Computed values

| Formula | Space group | Case | Functional | Remark | Result |
|---|---|---|---|---|---|
| N vacancy with added F near the interface of Al2O3 on GaN(0001) | - | 1.5 Å inside GaN from interface 1, Al<sub>2</sub>O<sub>3</sub>/GaN on the (0001) Ga face | HISS | one site in one model; the same calculation in HSE06 missed its lab check | transition level above valence band of GaN (+2/0) 2.67 eV |
| a-InGaZnO (In:Ga:Zn = 2:1:1) | - | In atom (bonded to 4 O; to 5 O without the defect; 2.65 Å from the defect) at an O vacancy holding one H (charge +1; as H on metal; the missing O was bonded to 3 In and 1 Ga; nearest metals In at 2.0 Å, Ga at 2.0 Å, In at 2.7 Å, In at 3.3 Å and Ga at 3.6 Å) | LAK on r2SCAN geometries | such values missed their lab check, which had only other elements; a learned potential made the glass | quadrupole coupling C_Q of ¹¹⁵In 340 MHz |
| borosilicate glass with four B to 15 Si (modelled as Si30B8O72) | - | reaction Si-O + HF → Si-F + H-O of one molecule with one Si-O bond, at one 1.63 Å bond picked as typical, with the attacked Si bonded to 4 O, and the leaving O to 2 Si at an angle of 126° to the bond | transition-state theory on r2SCAN+rVV10 | not checked against measurements; the glass is a bond-switching model; the highest of 2 saddles; no tunnelling or back reaction | log10 of the prefactor in s⁻¹ (including the zero-point term, 900 °C) 11.8 |
| bare W(110) | - | reaction imidazole → C3H3N2* + H* (by C-H scission), 1.13 nm² cell, gas at 10 Pa | transition-state theory on optB88-vdW//r2SCAN+rVV10 | r2SCAN+rVV10 missed its lab check on sticking probabilities; a lower path may exist | log10 of the rate constant of the reaction from the adsorbed state in s⁻¹ (250 °C) 3.8 |
| the intermediate in the aqueous oxidation of the Si-Ge bond of Si(OSiH3)(GeH3)2-GeH3 (a cluster model of SiGe under its native oxide) by HO2⁻ | - | 3 further explicit waters, etchant at 1 mol/L, multistep oxidation; at this point: adduct | B3LYP-D4/C-PCM | - | Si-Ge distance (bond to the leaving group) 2.406 Å |
| defect-free O site near the all-amorphous interface of HfO<sub>2</sub> on InGaZn<sub>4</sub>O<sub>7</sub> | - | 2.9 Å into the amorphous InGaZn4O7 from interface 2, total charge +1, reaction: O-H → H on another O, sought towards the channel's middle | r2SCAN + harmonic transition-state theory | one path at one site in one model; the reactants have a lower arrangement; only H's modes are counted; no tunnelling; not checked against measurements | kinetic isotope effect on the forward rate, hydrogen over deuterium (at 125 °C) 3.9; kinetic isotope effect on the forward rate, hydrogen over deuterium (at 400 °C) 2.4 |
| EtSH adsorbed on Si(100)-(2×1), with one F on each dimer atom | - | molecular adsorption, coverage 0.85 nm⁻² | r2SCAN+rVV10 | - | net Bader charge on the adsorbate 0.10 e; vacuum level shift on adsorption -0.76 eV |
| amorphous In-Ga-Zn oxide (In:Ga:Zn = 1:3:2) | - | O atom (bonded to 1 In, 1 Ga and 1 Zn at 1.85 to 2.11 Å), defect-free, quenched sample 2 | LAK on r2SCAN geometries | such values missed their lab check; a learned potential made the glass | quadrupole coupling C_Q of ¹⁷O 4.67 MHz |
| wurtzite AlN | - | Cl<sub>N</sub> defect, charge -1, spin 1/2, about Cs symmetry, nucleus: Al with 4 N at 1.92 to 2.03 Å, 2.69 Å from the atom with the most spin | DD-PBE0 on HSE06 geometries | - | net spin on the atom (in its Voronoi cell) -0.007 electrons |
| the reaction SiHF2* → SiHF* + F* on Mo(110) | - | - | r2SCAN+rVV10//rev-vdW-DF2 | not checked against measurements | reaction energy (each species adsorbed separately) -0.19 eV |
| surface reaction NH<sub>3</sub>(ads) + F(ads) → NH<sub>2</sub>(ads) + HF(ads) on Rh(211) | - | - | harmonic transition-state theory on rev-vdW-DF2 | this method missed its lab check on barriers | log10 of the backward rate constant in s⁻¹ (300 °C, per site at unit coverages) 8.5 |
| a-In-Ga-Zn-O (In:Ga:Zn = 2:3:1) containing an H_i defect | - | realization no. 8 of the 174-atom cell, electron chemical potential at the CBM, atomic reference ½H<sub>2</sub> | HSE06 (relaxed in HSE06) | a learned potential made the glass; the activation energy is too high, to judge by measurements | lowest formation energy plus long-range migration barrier (charge +1) 0.47 eV |
| the gas-phase reaction SiMeCl3 + HF → SiMeFCl2 + HCl | - | - | transition-state theory on ωB97M(2)//PBE0-D3(BJ) | not checked against measurements; the barrier from the reactants' complex may be much higher | log10 of the rate per molecule in s⁻¹ under 100 Pa of the co-reactant (200 °C) -10.8; log10 of the rate per molecule in s⁻¹ under 100 Pa of the co-reactant (300 °C) -8.4; log10 of the rate per molecule in s⁻¹ under 100 Pa of the co-reactant (400 °C) -6.7 |
| bare (0001) face of ruthenium | - | (diisopropylamino)silane adsorbed on a full inhibitor layer of butanethiol (bound by BuSH → C4H9S* + ½ H2; 5.7 per nm²), A = 1.57 nm² per cell | r2SCAN+rVV10 | - | shortest distance from the molecule's Si to an inhibitor's H 2.99 Å; height of the precursor's Si above the undisturbed layer's top heavy atom 2.0 Å; net Bader charge of the adsorbed molecule 0.02 e |
| the first transition state in the aqueous cleavage of the Si-O bond of Si(OH)3-OHf(OH)3 (a cluster model of a silicate of Hf) by HF with H3O⁺ | - | 3 further explicit waters, etchant at 1 mol/L, its parts already together, associative path; at this point: Si-F forms and H transfer | ωB97M-V/SMD//B3LYP-D4 | a structure keeps a stray imaginary mode | Si-O Wiberg bond order (bond to the leaving group) 0.73; intrinsic atomic orbital charge on the central Si 1.90 e; intrinsic atomic orbital charge on the leaving O -0.90 e; Si-F Wiberg bond order (forming bond) 0.25 |
| 3C-CSi | F-43m, #216 | Y<sub>C</sub> defect | r2SCAN meta-GGA | this charge state isn't settled | distance from the Y atom to its nearest neighbour, C (charge +1) 2.45 Å; displacement of the Y atom from the lattice site (charge +1) 0.91 Å |